## (2×1)-reconstructed Si₀.₅Ge₀.₅(100) with each dimer atom capped by a single H, surface Ge atom (bonded to H and 2 Ge, and to Ge of the adsorbate; level with the adsorbate-free surface's top heavy atom) beside reacted GeCl4 (split into Cl3Ge (on Ge) and Cl (on Si)), surface coverage 0.82 nm⁻²
HSE06 ΔSCF on r2SCAN+rVV10 geometries results
remark: its lab check passed, but had no case like this; one random arrangement of the alloy; a 3p hole stands in for the 3d one; other products may be lower
Ge 3d5/2 core ionization energy (relative to the vacuum level of the surface with no adsorbate, calibrated using one experimental peak): 34.14 eV
XPS chemical shift of Ge 3d5/2 from the substrate component: 0.45 eV

## OH/H-terminated Ge(100)-(2×1) (one of each per dimer, all OH on the same side of the dimer row), surface Ge atom (bonded to 4 Ge; 2.9 Å below the surface's top heavy atom; one of 8 alike)
r2SCAN ΔSCF on r2SCAN+rVV10 geometries results
remark: a 3p hole stands in for the 3d one
Ge 3d5/2 binding energy (referenced to the vacuum level, calibrated to one measured line): 33.77 eV
XPS chemical shift of Ge 3d5/2 from the substrate component: -0.07 eV
initial-state part of BE(Ge 3d5/2) − BE(substrate Ge 3d5/2): -0.09 eV
final-state component of the Ge 3d5/2 CLS (referenced to the substrate line): 0.02 eV